{"compound": "ordered Ge0.75Si0.25", "space_group": "Cmcm", "system": "neutral antisite silicon on the germanium sublattice (Si_Ge) (next to 4 Ge), Ge-rich environment, 32 atoms per supercell", "method": "rev-vdW-DF2", "remark": "doubtful: it includes the strain energy of another functional's geometry", "formation energy [eV]": -0.17}
{"compound": "Ga2In5P4As3", "space_group": "Cm", "system": "neutral indium vacancy defect (Vac_In) (site 2 of 5), vs. pure elements, 42 atoms/cell", "method": "hybrid DFT (HSE06)", "remark": "doubtful: it includes the strain energy of another functional's geometry", "formation energy [eV]": 4.63}
{"compound": "Mo3W4", "space_group": "C2/m", "system": "neutral tungsten vacancy defect (Vac_W) (site 1 of 2), Mo-rich environment, 28 atoms per supercell", "method": "TM", "remark": "doubtful: it includes the strain energy of another functional's geometry", "formation energy [eV]": 3.92}
{"compound": "TeSe2", "space_group": "C2", "system": "neutral oxygen interstitial (O_i), Te-rich environment, 24 atoms per supercell", "method": "HSE06+D3(BJ)", "remark": "doubtful: it includes the strain energy of another functional's geometry", "formation energy [eV]": -0.08}
{"compound": "SnPbMg2S4", "space_group": "P2/m", "system": "neutral tin self-interstitial (Sn_i), vs. pure elements, 32 atoms/cell", "method": "DFT-PBEsol", "formation energy [eV]": 2.84}
{"compound": "PdHfSi", "space_group": "Pnma", "system": "neutral hydrogen interstitial (H_i), vs. pure elements, 24 atoms/cell", "method": "r²SCAN+SOC", "formation energy [eV]": 0.32}
{"compound": "AlIn4PSb4", "space_group": "Cm", "system": "neutral indium vacancy defect (Vac_In) (site 3 of 4), vs. pure elements, 30 atoms/cell", "method": "MACE-MPA-0 (machine-learned potential)", "formation energy [eV]": 1.23}
{"compound": "GaCr3Zn2Se8", "space_group": "R-3m", "system": "neutral selenium vacancy defect (Vac_Se) (next to 3 Cr and 1 Zn), vs. pure elements, 28 atoms/cell", "method": "MACE-MPA-0 (machine-learned potential)", "remark": "not the ground state", "formation energy [eV]": 2.42}
{"compound": "Mo2W3Ta3", "space_group": "Amm2", "system": "neutral antisite molybdenum on the tantalum sublattice (Mo_Ta) (next to 2 Mo, 2 Ta and 4 W), vs. pure elements, 32 atoms/cell", "method": "PET-MAD-S 1.6 (machine-learned potential)", "formation energy [eV]": 0.05}
{"compound": "NiIrSi", "space_group": "P4/nmm", "system": "neutral iridium vacancy defect (Vac_Ir), vs. pure elements, 24 atoms/cell", "method": "BLYP", "remark": "doubtful: it includes the strain energy of another functional's geometry", "formation energy [eV]": -0.42}
{"compound": "TaMo4N5", "space_group": "Amm2", "system": "neutral N interstitial, 50-atom cell, from the pure elements", "method": "vdW-DF3-opt2", "remark": "doubtful: it includes the strain energy of another functional's geometry", "formation energy [eV]": 3.95}
{"compound": "Mo14WNb", "space_group": "P4/mmm", "system": "neutral antisite niobium on the molybdenum sublattice (Nb_Mo) (site 2 of 5), vs. pure elements, 32 atoms/cell", "method": "DFT-PBEsol", "formation energy [eV]": -0.42}